Relaxed structures from a DFT study of Ir on Al's site in GaAl7N8 (Cm)

They can include metastable forms and reference structures, such as a clean host or a free molecule. Learned potentials proposed many of the starting structures, and made any amorphous part.

A periodic cell (Al27Ga4IrN32, atomic moments summing to 1.6 μB), relaxed in r2SCAN with forces of up to 0.20 eV/Å left:
64
Lattice="-5.0094 -6.2314 -5.3961 5.0094 -6.2314 5.3961 -5.0098 -6.2314 5.3975" pbc="T T T"
Al -5.011 -7.806 -2.701
Al -2.496 -9.377 -1.796
N -4.385 -9.346 -1.834
N -4.504 -6.23 -1.779
Ir -2.442 -6.229 -1.778
N -6.964 -9.325 -0.022
Ga -5.02 -9.344 -0.002
N -1.899 -9.347 0.006
Ga 0.009 -6.231 0.044
N -1.899 -3.114 0.006
N -1.929 -6.23 0.224
Al -7.523 -10.89 0.862
N -4.377 -10.934 0.904
Al -2.491 -10.907 0.896
N 0.607 -10.872 0.918
N -4.408 -7.765 0.937
Al -2.522 -7.827 0.947
N 0.623 -7.828 0.932
Al -2.522 -4.633 0.946
N 0.623 -4.633 0.931
N 0.607 -1.588 0.918
N -6.854 -14.199 2.581
N -6.854 -10.724 2.581
Al -4.988 -14.054 2.673
N -1.909 -14.013 2.697
Al -4.988 -10.87 2.673
N -1.909 -10.91 2.697
Al -0.002 -10.886 2.695
Al -5.013 -7.782 2.716
N -1.894 -7.808 2.727
Al 0.001 -7.792 2.707
N -1.894 -4.652 2.727
Al 0.001 -4.668 2.707
N -4.407 -15.583 3.602
Al -2.51 -15.566 3.594
N -4.456 -12.462 3.557
Al -2.514 -12.462 3.6
Al -2.51 -9.357 3.594
N -4.407 -9.34 3.602
N 0.624 -9.345 3.562
Al 2.513 -9.314 3.6
N -4.376 -6.23 3.563
Al -2.482 -6.23 3.593
N 0.587 -6.23 3.595
Al 2.49 -6.23 3.595
Al -5.003 -15.572 5.398
N -1.919 -12.461 5.402
Al -0.009 -12.461 5.436
Al -5.003 -9.351 5.398
N -1.955 -9.366 5.374
Ga -0.011 -9.348 5.394
N -1.901 -6.23 5.397
Al 0.006 -6.23 5.396
N 3.059 -6.23 5.389
Ga 5.006 -6.23 5.393
Al -2.497 -14.02 6.312
Al -2.497 -10.903 6.312
N 0.601 -10.927 6.333
Al -2.514 -7.802 6.259
N 0.632 -7.758 6.3
Al 2.518 -7.784 6.292
N -1.898 -13.992 8.105
N -1.898 -10.931 8.105
Al -0.004 -10.909 8.112

A periodic cell (Al27Ga4IrN32, charge +2), relaxed in r2SCAN with forces of up to 0.19 eV/Å left:
64
Lattice="-5.0094 -6.2314 -5.3961 5.0094 -6.2314 5.3961 -5.0098 -6.2314 5.3975" pbc="T T T"
Al -5.029 -7.832 -2.729
N -4.395 -9.351 -1.846
Al -2.524 -9.422 -1.781
N -4.43 -6.232 -1.807
Ir -2.414 -6.232 -1.828
N -6.967 -9.342 -0.012
Ga -5.022 -9.349 -0.011
N -1.908 -9.347 -0.009
N -1.908 -3.117 -0.009
N -1.938 -6.232 0.052
Al -7.55 -10.901 0.818
N -4.393 -10.934 0.902
Al -2.499 -10.915 0.889
N 0.6 -10.877 0.907
Al -2.537 -7.854 0.938
N -4.406 -7.764 0.916
N 0.613 -7.828 0.915
Al -2.537 -4.611 0.938
N 0.613 -4.637 0.916
N 0.599 -1.588 0.907
N -6.885 -14.088 2.652
Al -4.931 -14.049 2.676
N -1.908 -14.018 2.694
Al -4.93 -10.878 2.676
N -1.908 -10.908 2.694
Al -0.02 -10.864 2.667
N -6.885 -10.84 2.652
Al -5.008 -7.782 2.702
N -1.899 -7.793 2.694
Al -0.001 -7.784 2.694
N -1.899 -4.672 2.695
Al -0.002 -4.681 2.695
N -4.436 -12.464 3.549
N -4.412 -15.586 3.59
Al -2.509 -15.58 3.587
Al -2.503 -12.463 3.589
N -4.413 -9.341 3.59
Al -2.509 -9.347 3.587
N 0.615 -9.346 3.55
Al 2.485 -9.273 3.615
N -4.384 -6.232 3.551
Al -2.495 -6.233 3.581
N 0.588 -6.233 3.587
Al 2.487 -6.232 3.581
Al -5.009 -15.576 5.386
Ga -4.941 -12.464 5.422
N -1.911 -12.464 5.385
Al -0.018 -12.463 5.44
Al -5.009 -9.352 5.386
N -1.957 -9.354 5.384
Ga -0.013 -9.347 5.386
N -1.908 -6.232 5.392
Al 0.006 -6.232 5.385
N 3.047 -6.232 5.377
Al -2.541 -7.795 6.214
Al -2.503 -14.022 6.294
Al -2.503 -10.905 6.294
N 0.604 -10.932 6.312
N 0.616 -7.762 6.298
Al 2.51 -7.781 6.286
N -1.896 -14.012 8.082
N -1.896 -10.915 8.082
Al 0.001 -10.914 8.098
Ga -0.02 -12.464 10.77

A periodic cell (Al27Ga4IrN32, charge +4, atomic moments summing to 1.6 μB), relaxed in r2SCAN with forces of up to 0.16 eV/Å left:
64
Lattice="-5.0094 -6.2314 -5.3961 5.0094 -6.2314 5.3961 -5.0098 -6.2314 5.3975" pbc="T T T"
Al -5.047 -7.876 -2.745
Al -7.516 -9.348 -1.793
N -4.392 -9.348 -1.831
N -4.35 -6.23 -1.798
Ir -2.433 -6.23 -1.806
Al -2.532 -9.455 -1.746
N -6.908 -12.461 0.003
N -1.902 -9.352 0.006
N -6.967 -9.341 0.006
Ga -5.025 -9.348 0.004
N -1.961 -6.23 -0.003
N -1.902 -3.108 0.006
Al -7.555 -10.906 0.791
N -4.402 -10.931 0.92
Al -2.501 -10.921 0.899
N 0.606 -10.878 0.918
N -4.396 -7.762 0.923
N 0.604 -7.825 0.926
N 0.603 -4.635 0.926
N 0.606 -1.583 0.918
Al -2.538 -7.893 0.971
Al -2.538 -4.567 0.971
N -6.916 -14.031 2.704
Al -4.885 -14.042 2.693
N -1.906 -14.015 2.708
N -6.916 -10.892 2.705
Al -4.884 -10.882 2.693
N -1.906 -10.907 2.707
Al -0.037 -10.816 2.651
Al -5.004 -7.777 2.718
N -1.896 -7.791 2.707
Al 0 -7.771 2.709
N -1.896 -4.67 2.708
Al -0.001 -4.689 2.71
N -4.418 -15.58 3.601
N -4.421 -12.462 3.564
Al -2.487 -12.461 3.602
N -4.418 -9.343 3.6
Al -2.506 -9.343 3.604
N 0.617 -9.344 3.566
N -4.386 -6.23 3.565
Al -2.497 -6.231 3.587
N 0.596 -6.231 3.599
Al 2.492 -6.23 3.59
Al 2.477 -9.236 3.651
Al -5.007 -15.576 5.394
Ga -4.864 -12.461 5.431
N -1.908 -12.462 5.397
N -1.958 -9.35 5.402
Al -5.007 -9.347 5.393
Ga -0.016 -9.344 5.401
Al 0.013 -6.23 5.392
N 3.045 -6.23 5.386
Ga 4.984 -6.23 5.379
Al -0.035 -12.462 5.502
Al -2.546 -7.785 6.186
Al -2.499 -14.024 6.308
Al -2.499 -10.899 6.307
N 0.613 -10.931 6.319
N 0.607 -7.761 6.316
Al 2.508 -7.771 6.296
N -1.893 -14.015 8.089
N -1.893 -10.908 8.088
Al 0.005 -10.914 8.114

A periodic cell (Al27Ga4IrN32, charge -2), relaxed in r2SCAN with forces of up to 0.40 eV/Å left:
64
Lattice="-5.0094 -6.2314 -5.3961 5.0094 -6.2314 5.3961 -5.0098 -6.2314 5.3975" pbc="T T T"
Al -4.983 -7.822 -2.678
Al -7.523 -9.357 -1.847
N -4.381 -9.387 -1.844
Al -2.476 -9.358 -1.816
Ir -2.564 -5.654 -1.8
Al -2.526 -3.198 -1.76
N -4.6 -6.31 -1.699
N -6.973 -9.338 -0.068
Ga -5.026 -9.38 -0.011
N -1.892 -9.377 -0.001
Ga -0.046 -6.262 -0.025
N -1.862 -3.068 0.038
Al -5.034 -6.264 0.073
N -1.985 -6.32 0.142
Al -7.509 -10.921 0.825
Al -2.54 -4.677 0.804
N -4.318 -10.96 0.872
Al -2.443 -10.926 0.9
N 0.613 -10.884 0.915
Al -2.542 -7.863 0.922
N 0.611 -7.838 0.922
N 0.603 -4.665 0.911
N 0.631 -1.596 0.932
N -4.43 -7.814 0.962
N -6.676 -10.58 2.408
N -6.824 -14.223 2.602
Al -5.028 -14.041 2.693
N -1.889 -14.033 2.694
Al -4.892 -10.908 2.657
N -1.87 -10.92 2.7
Al -5.042 -7.829 2.733
N -1.906 -7.818 2.7
Al -0.016 -7.785 2.69
N -1.913 -4.68 2.664
Al -0.018 -4.688 2.682
Al 0.097 -10.934 2.763
N -4.4 -15.602 3.605
N -4.354 -12.483 3.552
Al -2.446 -12.481 3.617
N -4.369 -9.358 3.613
Al -2.475 -9.37 3.595
N 0.569 -9.292 3.573
N -4.388 -6.253 3.56
Al 2.485 -6.256 3.599
Al -2.492 -6.246 3.555
N 0.581 -6.234 3.584
Al -5.002 -15.587 5.397
N -1.93 -12.486 5.443
Al -4.986 -9.354 5.404
N -1.97 -9.377 5.385
Ga -0.028 -9.349 5.41
Ga -4.999 -6.251 5.403
N -1.889 -6.252 5.355
Al 0.019 -6.246 5.388
N 3.078 -6.246 5.389
Al -2.507 -14.052 6.326
Al -2.511 -10.923 6.32
N 0.575 -10.939 6.346
Al -2.481 -7.795 6.332
N 0.64 -7.759 6.309
Al 2.524 -7.785 6.307
N -1.925 -14.022 8.13
N -1.91 -10.959 8.116
Al -0.016 -10.915 8.116

A periodic cell (Al27Ga4IrN32, charge -2, atomic moments summing to 1.6 μB), relaxed in r2SCAN with forces of up to 0.22 eV/Å left:
64
Lattice="-5.0094 -6.2314 -5.3961 5.0094 -6.2314 5.3961 -5.0098 -6.2314 5.3975" pbc="T T T"
Al -5.02 -7.841 -2.689
Ir -2.502 -5.839 -2.04
N -4.391 -9.393 -1.837
Al -2.497 -9.367 -1.786
N -4.684 -6.333 -1.741
N -6.978 -9.335 -0.063
Ga -5.033 -9.38 0.001
N -1.903 -9.376 0.011
Al -5.024 -6.271 0.042
Ga -0.029 -6.257 -0.019
N -1.886 -3.112 0.01
Ga 0 -0.02 0.002
N -1.928 -6.3 0.144
N -4.34 -10.963 0.892
Al -7.533 -10.917 0.864
Al -2.46 -10.924 0.916
N 0.588 -10.876 0.887
Al -2.516 -7.836 0.917
N 0.62 -7.847 0.928
Al -2.508 -4.708 0.853
N 0.612 -4.658 0.923
N 0.611 -1.604 0.927
N -4.412 -7.806 0.953
N -6.685 -10.492 2.441
N -6.861 -14.182 2.672
N -1.918 -14.062 2.675
Al -5.021 -14.025 2.711
Al 0.108 -10.968 2.733
Al -4.911 -10.901 2.689
N -1.87 -10.906 2.702
Al -5.021 -7.819 2.723
N -1.898 -7.824 2.714
Al -0.01 -7.805 2.694
N -1.911 -4.684 2.688
Al -0.017 -4.694 2.69
N -4.415 -15.601 3.596
Al -2.526 -15.593 3.56
N -4.327 -12.479 3.56
Al -2.409 -12.483 3.608
Al -2.474 -9.369 3.611
N -4.364 -9.344 3.626
N 0.606 -9.33 3.571
Al 2.503 -9.33 3.61
Al -2.485 -6.252 3.574
N -4.381 -6.249 3.558
N 0.586 -6.245 3.587
Al 2.488 -6.229 3.601
Al -5.013 -15.582 5.392
N -1.926 -12.476 5.446
Al -4.989 -9.363 5.403
N -1.959 -9.357 5.412
Ga -0.019 -9.361 5.407
N 3.061 -6.253 5.395
N -1.888 -6.239 5.363
Al 0.011 -6.244 5.393
Al -2.504 -14.042 6.317
N 0.603 -10.954 6.327
Al -2.508 -10.915 6.322
N 0.617 -7.766 6.314
Al 2.503 -7.807 6.3
Al -2.501 -7.76 6.357
N -1.907 -13.978 8.12
N -1.901 -10.934 8.116
Al -0.005 -10.919 8.103

A periodic cell (Al27Ga4IrN32, charge -4), relaxed in r2SCAN with forces of up to 0.38 eV/Å left:
64
Lattice="-5.0094 -6.2314 -5.3961 5.0094 -6.2314 5.3961 -5.0098 -6.2314 5.3975" pbc="T T T"
Al -4.891 -7.78 -2.669
Ir -2.943 -6.52 -2.098
Al -7.471 -9.373 -1.779
N -4.461 -9.449 -1.819
Al -2.554 -9.146 -1.781
Al -2.491 -3.173 -1.794
N -1.948 -12.458 0
N -6.985 -9.372 0.029
Ga -5.05 -9.381 0.018
N -1.898 -9.342 0.005
N -1.91 -3.151 0
Ga -0.004 -0.012 0.007
N -1.869 -6.232 0.177
N 0.524 -1.65 0.836
N -4.361 -10.969 0.896
Al -2.489 -10.886 0.892
N 0.573 -10.862 0.893
Al -2.521 -7.773 0.856
N 0.612 -7.849 0.933
Al -2.512 -4.705 0.892
N 0.61 -4.649 0.931
Al -7.542 -11.019 1.022
N -4.426 -7.787 0.97
N -6.57 -14.241 2.565
N -6.732 -10.697 2.614
N -1.896 -14.093 2.676
Al -4.81 -14.021 2.693
Al -4.943 -10.934 2.702
Al 0.029 -10.917 2.707
N -1.924 -10.825 2.657
Al -5.032 -7.816 2.738
N -1.914 -7.803 2.706
Al -0.023 -7.812 2.691
N -1.915 -4.69 2.71
Al -0.032 -4.716 2.688
N -4.338 -15.608 3.629
N -4.23 -12.459 3.57
Al -2.22 -12.457 3.627
N -4.389 -9.353 3.606
Al -2.51 -9.337 3.611
N 0.616 -9.341 3.564
N 0.584 -6.263 3.58
N -4.399 -6.232 3.555
Al -2.498 -6.245 3.587
Al 2.485 -6.208 3.603
N -0.064 -12.411 3.715
Al -5.011 -15.572 5.382
Ga -5.011 -12.477 5.356
Al -5.025 -9.401 5.372
N -1.979 -9.333 5.411
Ga -0.038 -9.342 5.413
Al 0.01 -6.254 5.39
N -1.883 -6.241 5.357
N -1.967 -12.467 5.549
Al -0.049 -12.468 5.501
N 0.703 -7.763 6.262
Al 2.572 -7.816 6.292
Al -2.519 -14.054 6.353
Al -2.52 -10.875 6.361
N 0.596 -10.925 6.366
Al -2.571 -7.67 6.455
Al -0.03 -10.873 8.136
N -1.915 -14.001 8.154
N -1.925 -10.876 8.157

A periodic cell (Al27Ga4IrN32, charge -3, atomic moments summing to 0.8 μB), relaxed in r2SCAN with forces of up to 0.27 eV/Å left:
64
Lattice="-5.0094 -6.2314 -5.3961 5.0094 -6.2314 5.3961 -5.0098 -6.2314 5.3975" pbc="T T T"
Al -4.968 -7.788 -2.711
Ir -2.997 -6.243 -2.089
Al -7.505 -9.368 -1.779
N -4.392 -9.376 -1.837
Al -2.487 -9.275 -1.796
Al -2.487 -3.209 -1.795
N -6.976 -9.374 0.023
Ga -5.032 -9.365 0.008
N -1.906 -9.334 0.002
N -1.906 -3.15 0.003
Ga -0.002 -0.01 0
N -1.872 -6.243 0.191
N -4.348 -10.954 0.887
Al -2.476 -10.894 0.893
N 0.559 -10.846 0.859
Al -2.504 -7.778 0.902
N 0.614 -7.843 0.935
Al -2.502 -4.707 0.902
N 0.615 -4.64 0.935
N 0.558 -1.638 0.858
Al -7.553 -11.008 1.005
N -4.409 -7.785 0.967
N -6.707 -14.166 2.623
N -6.709 -10.781 2.622
N -1.909 -14.098 2.67
Al -4.902 -14.009 2.698
Al -4.904 -10.938 2.698
Al 0.04 -10.927 2.685
N -1.911 -10.85 2.67
Al -5.018 -7.823 2.734
N -1.901 -7.809 2.726
Al -0.011 -7.802 2.696
N -1.901 -4.675 2.727
Al -0.011 -4.684 2.697
N -4.379 -15.591 3.61
N -4.249 -12.473 3.571
Al -2.269 -12.474 3.628
N -4.38 -9.356 3.609
Al -2.496 -9.347 3.616
N 0.618 -9.34 3.56
N -4.387 -6.242 3.554
Al -2.485 -6.242 3.593
N 0.59 -6.243 3.586
Al 2.492 -6.242 3.604
N -0.04 -12.473 3.719
Al -5.018 -15.554 5.378
Ga -5.015 -12.472 5.367
Al -5.019 -9.393 5.377
N -1.967 -9.34 5.418
Ga -0.023 -9.35 5.405
N -1.886 -6.242 5.369
Al 0.009 -6.242 5.394
N 3.061 -6.241 5.397
N -1.967 -12.472 5.538
Al -0.054 -12.473 5.513
Al -2.52 -14.058 6.349
N 0.661 -7.761 6.283
Al 2.534 -7.821 6.289
Al -2.519 -10.886 6.351
N 0.602 -10.93 6.363
Al -2.545 -7.706 6.404
N -1.904 -14.035 8.145
N -1.903 -10.912 8.146
Al -0.008 -10.892 8.13

A periodic cell (Al27Ga4IrN32, charge -1, atomic moments summing to 2.4 μB), relaxed in r2SCAN with forces of up to 0.18 eV/Å left:
64
Lattice="-5.0094 -6.2314 -5.3961 5.0094 -6.2314 5.3961 -5.0098 -6.2314 5.3975" pbc="T T T"
Ga -5.007 -6.231 -5.39
Al -5.039 -7.807 -2.701
Ir -2.679 -6.23 -1.861
Al -2.48 -9.352 -1.799
N -4.38 -9.345 -1.838
N -4.786 -6.23 -1.776
Al -2.48 -3.108 -1.799
Al -5.002 -12.461 0.002
N -6.96 -9.33 -0.015
Ga -5.015 -9.341 -0.001
N -1.894 -9.345 0.004
N -1.894 -3.115 0.003
N -1.879 -6.23 0.167
Al -7.506 -10.901 0.903
N -4.377 -10.934 0.9
Al -2.498 -10.896 0.892
N 0.612 -10.87 0.923
N -4.396 -7.757 0.936
Al -2.497 -7.796 0.917
N 0.624 -7.832 0.933
Al -2.497 -4.664 0.917
N 0.624 -4.628 0.933
N 0.612 -1.591 0.923
N -6.799 -14.193 2.601
N -6.798 -10.73 2.6
N -1.933 -14.05 2.68
Al -4.959 -14.027 2.695
Al -4.959 -10.896 2.695
N -1.933 -10.873 2.68
Al -0.029 -10.885 2.695
Al -5.006 -7.788 2.714
N -1.89 -7.796 2.721
Al 0.005 -7.79 2.704
N -1.89 -4.663 2.721
Al 0.004 -4.669 2.704
N -4.398 -15.591 3.61
Al -2.511 -15.582 3.595
N -4.352 -12.462 3.558
Al -2.435 -12.462 3.6
N -4.399 -9.332 3.61
Al -2.511 -9.341 3.595
N 0.629 -9.346 3.558
N -4.376 -6.23 3.566
Al -2.48 -6.23 3.596
N 0.593 -6.23 3.595
Al 2.497 -6.23 3.598
Al -4.998 -15.573 5.4
Ga -4.986 -12.462 5.398
N -1.943 -12.462 5.442
Al -0.041 -12.461 5.442
Al -4.999 -9.35 5.4
N -1.951 -9.362 5.381
Ga -0.005 -9.351 5.395
N -1.897 -6.23 5.396
N 3.062 -6.23 5.396
Al -2.505 -14.025 6.322
Al -2.505 -10.898 6.321
N 0.613 -10.934 6.332
Al -2.496 -7.791 6.3
N 0.632 -7.757 6.296
Al 2.511 -7.795 6.288
N -1.892 -13.996 8.112
N -1.891 -10.927 8.112
Al 0.004 -10.904 8.111

A periodic cell (Al27Ga4IrN32, charge +1, atomic moments summing to 0.8 μB), relaxed in r2SCAN with forces of up to 0.15 eV/Å left:
64
Lattice="-5.0094 -6.2314 -5.3961 5.0094 -6.2314 5.3961 -5.0098 -6.2314 5.3975" pbc="T T T"
Al -5.021 -7.808 -2.71
Al -2.51 -9.377 -1.795
N -4.389 -9.337 -1.837
N -4.459 -6.228 -1.773
Ir -2.407 -6.227 -1.749
N -6.971 -9.334 -0.011
Ga -5.025 -9.345 -0.004
N -1.909 -9.334 -0.002
Al -0.002 -9.337 -0.002
Ga 0.029 -6.228 0.05
N -1.91 -3.123 -0.002
Al -0.002 -3.12 -0.002
N -1.953 -6.23 0.193
Al -7.542 -10.903 0.837
N -4.383 -10.933 0.901
Al -2.496 -10.907 0.889
N 0.596 -10.873 0.911
N -4.416 -7.765 0.934
N 0.613 -7.826 0.929
N 0.612 -4.631 0.93
N 0.597 -1.585 0.913
Al -2.54 -7.842 0.966
Al -2.539 -4.616 0.966
N -6.875 -14.095 2.596
N -6.875 -10.824 2.596
Al -4.965 -14.038 2.669
N -1.912 -14.011 2.695
Al -4.967 -10.882 2.669
N -1.911 -10.908 2.696
Al -0.011 -10.881 2.685
Al -5.017 -7.784 2.713
N -1.9 -7.807 2.725
Al -0.003 -7.791 2.707
N -1.9 -4.652 2.725
Al -0.003 -4.665 2.707
N -4.421 -15.575 3.596
Al -2.516 -15.564 3.597
N -4.45 -12.46 3.565
Al -2.511 -12.46 3.599
Al -2.516 -9.356 3.598
N 0.62 -9.351 3.558
N -4.421 -9.346 3.597
Al 2.5 -9.31 3.601
N -4.385 -6.229 3.555
Al -2.491 -6.23 3.587
N 0.584 -6.228 3.589
Al 2.484 -6.228 3.588
N -1.92 -12.46 5.4
Al -0.019 -12.461 5.445
N -1.961 -9.355 5.386
Ga -0.015 -9.345 5.391
N -1.905 -6.228 5.384
Al 0.004 -6.229 5.388
N 3.052 -6.228 5.381
Ga 4.994 -6.229 5.382
Al -2.532 -7.785 6.232
Al -2.505 -14.021 6.305
Al -2.505 -10.9 6.305
N 0.594 -10.925 6.329
N 0.625 -7.756 6.297
Al 2.513 -7.781 6.285
N -1.903 -14.008 8.096
N -1.902 -10.911 8.096
Al -0.008 -10.906 8.108

A periodic cell (Al27Ga4IrN32, charge +3, atomic moments summing to 0.8 μB), relaxed in r2SCAN with forces of up to 0.16 eV/Å left:
64
Lattice="-5.0094 -6.2314 -5.3961 5.0094 -6.2314 5.3961 -5.0098 -6.2314 5.3975" pbc="T T T"
Al -5.041 -7.855 -2.738
N -4.395 -9.351 -1.845
Al -2.531 -9.437 -1.772
Ir -2.423 -6.252 -1.796
N -4.391 -6.228 -1.811
Ga -5.028 -9.351 -0.009
N -6.972 -9.345 -0.006
N -1.909 -9.346 -0.011
N -1.979 -6.215 0.028
N -1.914 -3.108 -0.011
Al -7.563 -10.905 0.81
N -4.402 -10.933 0.906
Al -2.506 -10.917 0.889
N 0.593 -10.877 0.906
N -4.404 -7.761 0.913
N 0.597 -7.825 0.916
N 0.595 -4.637 0.914
N 0.589 -1.583 0.905
Al -2.542 -7.881 0.955
Al -2.551 -4.573 0.951
N -6.908 -14.044 2.65
Al -4.91 -14.047 2.679
N -1.911 -14.017 2.694
N -6.887 -10.885 2.671
Al -4.92 -10.88 2.68
N -1.91 -10.908 2.694
Al -0.028 -10.844 2.658
Al -5.013 -7.782 2.705
N -1.904 -7.79 2.697
Al -0.008 -7.779 2.7
N -1.907 -4.667 2.694
Al -0.01 -4.683 2.698
N -4.393 -6.231 3.55
N -4.421 -15.584 3.589
Al -2.514 -15.578 3.593
N -4.435 -12.465 3.555
Al -2.5 -12.462 3.588
N -4.419 -9.342 3.59
Al -2.515 -9.347 3.589
N 0.61 -9.343 3.55
Al 2.475 -9.268 3.62
Al -2.504 -6.228 3.578
N 0.584 -6.23 3.585
Al 2.481 -6.234 3.578
Al -5.013 -15.579 5.384
Ga -4.902 -12.464 5.423
N -1.918 -12.463 5.386
Al -5.018 -9.346 5.381
N -1.967 -9.349 5.388
Ga -0.024 -9.342 5.383
N -1.912 -6.228 5.388
Al 0.001 -6.229 5.382
N 3.037 -6.228 5.373
Ga 4.976 -6.229 5.368
Al -0.036 -12.465 5.464
Al -2.559 -7.785 6.189
Al -2.508 -14.027 6.295
Al -2.508 -10.899 6.294
N 0.596 -10.93 6.307
N 0.603 -7.76 6.301
Al 2.504 -7.772 6.282
N -1.902 -14.019 8.078
N -1.904 -10.911 8.078
Al -0.006 -10.914 8.099

A periodic cell (Al27Ga4IrN32, atomic moments summing to 1.6 μB), relaxed in r2SCAN with forces of up to 0.19 eV/Å left:
64
Lattice="-5.0094 -6.2314 -5.3961 5.0094 -6.2314 5.3961 -5.0098 -6.2314 5.3975" pbc="T T T"
Al -5.011 -7.789 -2.701
N -4.37 -9.347 -1.854
Al -2.479 -9.355 -1.808
Al -2.531 -6.27 -1.758
N -4.428 -6.237 -1.791
N -6.942 -9.158 -0.128
N -1.969 -12.447 -0.005
N -1.911 -9.361 0
Ga -5.011 -9.302 -0.035
N -1.958 -6.253 0.032
Ga -0.011 -6.23 0.002
N -1.9 -3.098 0.031
Al 0.001 -3.112 0.006
Ir -7.387 -10.878 0.939
N -4.496 -10.933 0.927
Al -2.54 -10.9 0.907
N 0.572 -10.861 0.923
N -4.391 -7.754 0.926
Al -2.501 -7.809 0.911
N 0.606 -7.813 0.924
Al -2.496 -4.672 0.902
N 0.606 -4.641 0.921
N 0.609 -1.585 0.921
N -6.908 -14.02 2.705
Al -5.009 -14.011 2.698
N -1.892 -14.006 2.679
N -1.909 -10.901 2.693
Al 0 -10.9 2.724
Al -5.008 -7.793 2.702
N -1.896 -7.814 2.683
Al -0.005 -7.792 2.699
N -1.899 -4.672 2.7
Al 0 -4.673 2.7
Al -4.99 -10.91 2.763
N -6.862 -10.923 2.957
Al -2.533 -15.562 3.533
N -4.43 -15.576 3.582
N -4.364 -12.476 3.571
Al -2.474 -12.468 3.604
N -4.403 -9.336 3.607
Al -2.503 -9.344 3.602
N 0.616 -9.34 3.57
Al 2.505 -9.322 3.635
N -4.392 -6.231 3.551
Al -2.5 -6.25 3.559
N 0.609 -6.231 3.58
Al 2.505 -6.227 3.584
N -1.852 -6.423 5.287
Al -5.003 -15.555 5.384
Al 0.002 -12.456 5.41
N -1.898 -12.438 5.406
N -1.956 -9.373 5.401
Ga -0.01 -9.349 5.407
Al 0.014 -6.273 5.37
Ga -5.012 -6.238 5.387
Al -2.52 -13.976 6.312
Al -2.511 -10.909 6.305
N 0.622 -10.934 6.32
Al -2.514 -7.82 6.307
N 0.626 -7.764 6.323
Al 2.512 -7.778 6.301
N -1.898 -14.019 8.102
N -1.896 -10.911 8.093
Al -0.001 -10.908 8.092

A periodic cell (Al27Ga4IrN32, charge +2), relaxed in r2SCAN with forces of up to 0.17 eV/Å left:
64
Lattice="-5.0094 -6.2314 -5.3961 5.0094 -6.2314 5.3961 -5.0098 -6.2314 5.3975" pbc="T T T"
Al -5.012 -7.793 -2.697
N -4.369 -9.346 -1.853
Al -2.472 -9.359 -1.81
Al -2.546 -6.294 -1.759
N -4.423 -6.237 -1.799
N -1.961 -12.455 -0.002
N -1.9 -9.356 0.003
N -6.939 -9.277 -0.041
Ga -4.936 -9.298 -0.033
Al -5 -6.222 0.01
N -1.947 -6.23 0.002
N -1.894 -3.117 0.006
Ir -7.351 -10.915 0.904
N -4.473 -10.932 0.914
Al -2.516 -10.901 0.903
N 0.648 -10.873 0.915
Al -2.486 -7.793 0.907
N 0.607 -7.816 0.92
N -4.38 -7.748 0.924
Al -2.501 -4.67 0.898
N 0.616 -4.643 0.918
N 0.603 -1.588 0.92
N -6.907 -14.013 2.698
Al -5.004 -14.012 2.694
N -1.893 -14.024 2.701
Al -4.93 -10.904 2.74
N -1.896 -10.902 2.687
Al 0 -10.903 2.738
Al -5.005 -7.792 2.697
N -1.892 -7.796 2.699
Al 0 -7.789 2.699
N -1.897 -4.669 2.705
Al 0.011 -4.673 2.693
N -6.879 -10.91 2.784
Al -2.548 -15.571 3.516
Al -2.522 -6.241 3.515
N -4.426 -15.577 3.587
N -4.372 -12.469 3.56
Al -2.477 -12.467 3.595
N -4.405 -9.339 3.598
Al -2.501 -9.343 3.591
N 0.62 -9.342 3.56
Al 2.488 -9.286 3.642
N -4.394 -6.229 3.551
N 0.607 -6.233 3.581
Al 2.511 -6.219 3.581
Al -5.008 -15.543 5.374
Ga -5.009 -12.454 5.393
N -1.895 -12.461 5.394
Al -5.001 -9.354 5.397
N -1.949 -9.352 5.388
Ga -0.002 -9.354 5.403
Ga -5.024 -6.264 5.37
N -1.872 -6.309 5.355
Al 0.088 -6.268 5.37
Al -2.536 -13.948 6.331
Al -2.505 -10.909 6.298
N 0.621 -10.934 6.316
Al -2.538 -7.859 6.331
N 0.628 -7.767 6.318
Al 2.52 -7.793 6.305
N -1.897 -14.021 8.096
N -1.896 -10.909 8.086
Al -0.007 -10.905 8.084

A periodic cell (Al27Ga4IrN32, charge +4, atomic moments summing to 1.6 μB), relaxed in r2SCAN with forces of up to 0.19 eV/Å left:
64
Lattice="-5.0094 -6.2314 -5.3961 5.0094 -6.2314 5.3961 -5.0098 -6.2314 5.3975" pbc="T T T"
Al -5.024 -7.79 -2.69
Al -2.479 -9.367 -1.809
N -4.387 -9.343 -1.844
N -4.421 -6.236 -1.796
Al -2.554 -6.33 -1.738
N -1.966 -12.455 0.005
N -1.904 -9.354 0.007
N -6.969 -9.334 0.001
Ga -4.874 -9.309 -0.022
N -1.951 -6.229 0.007
Ga -0.003 -6.213 -0.001
N -1.9 -3.115 0.013
Al 0.002 -3.135 0.004
Ir -7.413 -10.907 0.911
N -4.446 -10.93 0.918
Al -2.505 -10.898 0.909
N 0.702 -10.876 0.923
N -4.394 -7.751 0.926
Al -2.489 -7.79 0.915
N 0.61 -7.822 0.926
Al -2.511 -4.668 0.899
N 0.616 -4.645 0.924
N 0.603 -1.586 0.927
N -6.909 -14.02 2.705
Al -5.008 -14.012 2.697
N -1.903 -14.022 2.712
N -6.913 -10.901 2.72
Al -4.887 -10.902 2.73
N -1.905 -10.901 2.693
Al -5.011 -7.793 2.699
N -1.901 -7.796 2.706
Al -0.011 -7.79 2.705
N -1.896 -4.67 2.704
Al 0.006 -4.674 2.694
Al -0.034 -10.907 2.802
Al -2.554 -15.578 3.484
Al -2.529 -6.234 3.485
N -4.423 -15.58 3.595
N -4.392 -12.466 3.563
Al -2.49 -12.47 3.601
N -4.425 -9.341 3.6
Al -2.513 -9.338 3.595
N 0.619 -9.345 3.559
N -4.395 -6.225 3.561
N 0.588 -6.235 3.592
Al 2.498 -6.208 3.583
Al 2.478 -9.243 3.667
Al -5.039 -15.499 5.348
Ga -5.062 -6.327 5.339
N -1.899 -12.464 5.391
Al 0.004 -12.45 5.414
Ga -0.006 -9.356 5.413
N -1.953 -9.347 5.384
Al 0.127 -6.256 5.382
N -1.91 -6.249 5.393
Al -2.506 -10.909 6.299
N 0.611 -10.932 6.323
N 0.613 -7.764 6.319
Al 2.511 -7.795 6.317
Al -2.54 -13.914 6.356
Al -2.542 -7.887 6.355
N -1.899 -14.01 8.103
N -1.905 -10.908 8.088
Al -0.017 -10.903 8.087
